First-principles data

| compound | space group | case | theory | remark | ionization potential [eV] | measured |
|---|---|---|---|---|---|---|
| CdI2O6 | P212121 | 2D form, 2 layers | DFT-LDA | - | 6.4 | - |
| Ga2NAs | P3m1 | (11-20) surface, 7.1 Å film | r2SCAN+rVV10 | - | 5.2 | - |
| ZrO2(100) surface | P42/nmc | 9.0 Å film | HSE06@PBE | - | 6.3 | - |
| GeSb2Se2Te2 | R3m | sheet, 1 layer | DFT-LDA | doubtful | 5.3 | - |
| ordered Hf0.5Ti0.5O2 | - | (100)-cut slab, about 12 Å thick (on the ordered crystal's own axes), with Se for the outermost O | HSEsol | - | 6.5 | - |
| TiO2(B) | C2/m | (100) slab, 5.9 Å film | rev-vdW-DF2 | - | 8.1 | TiO2 (phase not stated): ionisation energy = 7.3 eV |
| PbCdS2 | R-3m | (10-10) surface, 6.9 Å film | SCAN | - | 5.7 | - |
| Bi2Te2Se | R-3m | 2D form, 1 layer | DFT (r2SCAN) | - | 5.6 | - |